{"formula": "diamond cubic elemental silicon", "sg": "Fd-3m, #227", "case": "In–Al complex (InSi–AlSi), total magnetic moment 0 μB for q = 0 and 1 μB for q = -1", "xc": "r²SCAN + one-dimensional multiphonon theory with HSE06 coupling", "remark": "such values missed their lab check badly, and real capture can be far faster", "direct non-radiative multiphonon capture cross-section for electrons at 300 K, defect initially in charge state 0 [cm²]": 3.3e-17}
{"formula": "clean (001)-oriented slab of monoclinic ZrO2", "case": "etch step CF3I(g) → CF3 (on 1 O and 1 Zr) + I (on 2 Zr), with the surface's O-Zr formed (CF3I breaking its C-I bond), simulation cell with a 1.07 nm² cross-section parallel to the surface", "xc": "transition-state theory on r²SCAN+rVV10", "remark": "not checked against measurements; the surface is metastable, as it has a lower form", "base-10 logarithm of the forward rate per unoccupied site in s⁻¹, from the gas at 1 Torr, 25 °C": -15.1, "base-10 logarithm of the forward rate per unoccupied site in s⁻¹, from the gas at 1 Torr, 250 °C": -8.2, "base-10 logarithm of the forward rate per unoccupied site in s⁻¹, from the gas at 1 Torr, 600 °C": -4.3, "log10 k (k in s⁻¹) at 25 °C, starting from the adsorbed state": -15.0, "log10 k (k in s⁻¹) at 250 °C, starting from the adsorbed state": -3.3, "log10 k (k in s⁻¹) at 600 °C, starting from the adsorbed state": 3.0}
{"formula": "a-InGaZnO4 at a low density of 5.53 g/cm³", "case": "16 O atoms (those within 4 Å of the defect) at an O vacancy with one H 2.6 Å away (charge -1; as H on metal; the missing O was bonded to 2 In and 1 Zn; the metals nearest to the vacant site are In at 1.5 Å, In at 1.9 Å, Zn at 3.3 Å, Zn at 3.4 Å and Zn at 3.5 Å)", "xc": "r2SCAN", "remark": "not checked against measurements; a learned potential made the glass; the structure isn't a minimum in HSE06; metals trap two of the electrons, and in HSE06 such forms are almost never as stable as charge +1; without the cell's charged background, about 0.2 eV higher per unit of positive charge", "site-averaged initial-state O 1s CLBE shift relative to the same sites without the defect [eV]": 0.09}
{"formula": "B-Nb2O5", "sg": "C2/c", "case": "interstitial Fe", "xc": "HSE06", "remark": "a lower state may be missing; a further charge may be stable; this method missed its lab check", "lowest stable defect charge state [e]": 0.00}
{"formula": "bond scission in adsorbed CH2CHCCH yielding CH2CHCC* + H* on the Si/Ti-terminated (131) plane of the C54 polymorph of TiSi2 (Miller indices for a < b < c)", "xc": "harmonic transition-state theory on r²SCAN+rVV10//rev-vdW-DF2", "remark": "the same calculation in rev-vdW-DF2 missed its lab check on barriers", "base-10 logarithm of the forward reaction rate constant in s⁻¹ at 200 °C": 1.9, "base-10 logarithm of the forward reaction rate constant in s⁻¹ at 300 °C": 3.9, "base-10 logarithm of the forward reaction rate constant in s⁻¹ at 400 °C": 5.4, "log10(k_rev/s⁻¹) at 300 °C, per site at unit coverages": 6.0, "log10 of the fraction of gas-phase collisions with the surface that lead to reaction at 300 °C": 0.0}
{"formula": "α-quartz SiO2(0001) with 9.7 geminal silanols per nm²", "case": "band of the bend of OH bonded to Si (the higher in wavenumber of 2 such; 3 modes per cell) at the reacting site after the step O-H* + HfCl4 → O-HfCl3* + HCl, 1.4 nm² cell", "xc": "rev-vdW-DF2", "remark": "not checked against measurements; the product may have lower forms", "absolute IR intensity A per cell (E-field perpendicular to the surface) [km/mol]": 1.5}
{"formula": "LaAlO3 with an amorphous structure", "case": "reaction La-O + CH3OH → La-OCH3 + H-O of one molecule with one La-O bond, one typical site with d(La–O) = 2.33 Å, CN(attacked La) = 7 O, CN(leaving O) = 1 Al + 2 La, angles at O = 98° and 131° to this bond", "xc": "rev-vdW-DF2 on r²SCAN+rVV10 geometries", "remark": "barely checked against measurements; a learned potential made the glass; other bonds change too; probably about 0.2 eV too low, to judge by coupled cluster on molecules; the search is unsure in glasses with a metal; the attacked bond doesn't fully break; includes a lasting rearrangement of the glass; a higher saddle may lie on the way", "TS energy (relative to the isolated molecule and bare glass) [eV]": 1.91}
{"formula": "TiAlN2", "sg": "I4_1/amd, #141", "case": "Br interstitial defect (Br_i), Br replaces N and the displaced N goes off-lattice (lowest-energy site), neighbours 3 Al/3 Ti/8 N", "xc": "r2SCAN", "remark": "rough, from a coarse k-mesh", "relaxation volume [Å^3]": 26.9}
{"formula": "OsAl", "sg": "Pm-3m, #221", "case": "free-standing [111] nanowire (d = 0.96 nm), 28 atoms per unit cell, composition Al14Os14", "xc": "r2SCAN", "N_broken/N_bulk for bonds no longer than 3.12 Å in the ideal cut [%]": 27, "undercoordinated atom fraction (as cut, before relaxation) [%]": 71}
{"formula": "a-HfO2/a-Al2O3 stack", "case": "Hf atom (bonded to 1 H at 1.91 Å and 6 O at 2.04 to 2.19 Å; bonded to the added H; 3.3 Å into the amorphous HfO2 from the interface) at interstitial H (charge -1; 3.5 Å into the amorphous HfO2 from the interface) in a stack", "xc": "HSE06", "remark": "one small model of the interface; includes a wider rearrangement of the stack", "IAO atomic charge of hafnium in the electronic ground state [e]": 1.41}
{"formula": "HfZrO4", "sg": "Pc", "case": "C on O's site next to Si on Hf's site, polar orthorhombic phase, Hf and Zr in alternate (001) planes, charge -2, at a 4-fold site of O, C1 symmetry, atom: the defect's C, with 1 Si, 2 Zr, 1 Hf and 2 O as neighbours", "xc": "r2SCAN", "remark": "the structure may be metastable in r2SCAN", "highest single-atom vibrational wavenumber with all other atoms frozen [1/cm]": 814, "Einstein-oscillator wavenumber ν̃_E for one atom vibrating along its second-stiffest axis in an otherwise rigid lattice [1/cm]": 601, "Einstein wavenumber along the softest principal axis (all other atoms fixed) [1/cm]": 571}
{"formula": "monoclinic HfO2", "sg": "P21/c", "case": "Sr on Hf's site next to a vacancy of O, charge -1, spin 1/2, on the O site with 3 Hf at a mean 2.08 Å, about C1 symmetry, nucleus: O with 3 Hf at 2.05 to 2.16 Å, 3.72 Å from the atom with the most spin", "xc": "PBEsol on HSE06 geometries", "isotropic hyperfine interaction with the oxygen-17 nucleus [MHz]": -9.18, "anisotropic ¹⁷O hyperfine coupling constant b (A∥ = a + 2b) [MHz]": -1.31, "e²qQ/h for ¹⁷O [MHz]": 1.28, "N↑ − N↓ in the atom's Voronoi cell [electrons]": 0.039}
{"formula": "Zr in place of one Co atom 0.2 Å below the Al/Co-terminated CoAl(110) surface", "xc": "rev-vdW-DF2", "remark": "this method missed its lab check on pure metals", "Zr-for-Co substitutional energy E_subst (reference states: pure solid Zr, pure ferromagnetic solid Co) [eV]": 0.54, "energy of the impurity at this site relative to the same kind of site 4.1 Å deep (negative means more stable here) [eV]": -2.23}
{"formula": "Sr-substituted polar orthorhombic ZrO2 with Sr on 6.25% of cation sites and 3.12% of the O sites vacant to compensate it", "case": "lattice-matched to the polar phase's (111) plane under 0% biaxial strain, own minimum-energy orientation, cation disorder from a single Zr30Sr2O62 SQS", "xc": "PBEsol", "remark": "not checked against measurements", "energy relative to the polar o-phase (Pca2_1) film [meV per formula unit]": 0.0}
{"formula": "polar orthorhombic (Pca21) HfO2 with Tb on 6.25% of the cation sites and compensating vacancies on 1.56% of the O sites", "case": "stress-free, one quasi-random Hf30Tb2O63 cell, single domain, axis 1 the long one and 3 along the polarization as counted from fluorite", "xc": "r²SCAN+rVV10", "remark": "not checked against measurements", "elastic stiffness constant C44 [GPa]": 92, "elastic stiffness constant C55 [GPa]": 86, "elastic stiffness constant C66 [GPa]": 125}
{"formula": "(-111) face of β-ZrF4", "case": "ligand transfer F* + SiBr4 → Br* + SiFBr3, which hands Br to a top Zr atom (originally bonded to 6 F), simulation cell with a 1.80 nm² cross-section parallel to the surface", "xc": "rev-vdW-DF2//r²SCAN+rVV10", "remark": "not checked against measurements", "E_ads before reaction (negative = bound) [eV]": -0.40, "energy of the separated products relative to the separated reactants [eV]": -0.18, "ΔE from separated reactants to adsorbed products, prior to desorption [eV]": -0.59, "reaction energy of the product desorption step [eV]": 0.41}
{"formula": "the reaction CH3CH(CH3)OH* → CH3CH(CH2)OH* + H* on Ru(0001) precovered with 2.9 CH2CHCH2 per nm²", "case": "1.02 nm² cell", "xc": "RPBE//rev-vdW-DF2", "remark": "it binds differently on the clean surface", "difference in gas-referenced transition-state energy between the covered and clean surfaces (covered − clean) [eV]": 0.89}
{"formula": "anatase titanium(IV) oxide", "sg": "I4_1/amd, #141", "case": "Al substitutional on Ti (AlTi), total magnetic moment 1 μB for q = 0 and 0 μB for q = -1", "xc": "DD-r²SCAN", "remark": "the same atoms are lower as another defect; from an extrapolated curve; such barriers missed their lab check, and real ones can be far lower", "Marcus barrier for electron capture in charge state 0 [eV]": 0.46}
{"formula": "amorphous Ga-Zn mixed oxide with a molar Ga-to-Zn ratio of 5:1", "case": "O atom (bonded to 3 Ga at 1.81 to 2.16 Å), pristine structure from quench run 4", "xc": "r2SCAN", "remark": "such values missed their lab check; a learned potential made the glass", "NQCC C_Q for ¹⁷O [MHz]": 5.87, "η (EFG)": 0.37}
{"formula": "individual Pt adatom on Au(111) at +3% (tensile) in-plane biaxial strain", "xc": "RPBE", "remark": "the same calculation in r2SCAN+rVV10 missed its lab check on metal adatoms", "Ead, free-atom reference (negative for exothermic adsorption) [eV]": -3.590}
{"formula": "gas-phase abstraction Rh(MeCp)(chd) + NH2 → Rh(cyclo[C(CH2)CHCHCHCH])(chd) + NH3", "case": "chd: 1,3-cyclohexadiene", "xc": "r²SCAN-D4//ωB97X-D3(BJ)", "remark": "the same calculation in ωB97M-V missed its lab check on activation energies", "enthalpy barrier at 298 K with respect to the free reactants on the doublet potential energy surface [kJ mol⁻¹]": -2.0}
{"formula": "P on C's site with added H near the interface of SiO2 on 4H-SiC(11-20)", "case": "2.1 Å into the 4H-SiC from interface 1", "xc": "r2SCAN", "remark": "one site in one model; its depth differs with its charge; not checked against measurements", "hydrogen binding energy (positive when bound, relative to the free atom) for a charge-conserving reaction at q = +1 [eV]": 2.05}
{"formula": "w-aluminium nitride", "case": "Zr–Mg complex (ZrAl–MgAl), charge -1, spin 1/2, about Cs symmetry, nucleus: Mg with 4 N at 2.00 to 2.07 Å, part of the defect, 2.94 Å from the atom with the most spin", "xc": "HSE06", "²⁵Mg NQCC [MHz]": 7.51, "quadrupole asymmetry parameter": 0.85, "N↑ − N↓ in the atom's Voronoi cell [electrons]": 0.020, "integrated p spin density inside the atomic PAW sphere [electrons]": 0.001, "Nd↑ − Nd↓ in the atom's PAW sphere [electrons]": 0.001}
{"formula": "orthorhombic Hf0.5Zr0.5O2 between TiN(111) electrodes with 5.6 more O per nm²", "case": "O atom (bonded to 2 Hf at 2.10 to 2.29 Å and 3 Ti at 2.14 to 2.40 Å; 3.3 Å from the defect's centre; 1.5 Å outside the electrode's outer plane that the polarization points towards) at F on O's site (3.8 Å into the orthorhombic Hf0.5Zr0.5O2 from the electrode's outer plane that the polarization points towards) in a stack", "xc": "LAK ΔSCF on r²SCAN geometries", "remark": "atoms' shifts narrowly missed their lab check; one small model of the interface; the oxide has a head-to-head domain wall; the shift's zero is unsure by a few tenths of an eV", "O 1s core-level binding-energy shift relative to the mean line 3 to 5.5 Å from the metal in the defect-free orthorhombic Hf0.5Zr0.5O2 [eV]": 0.26}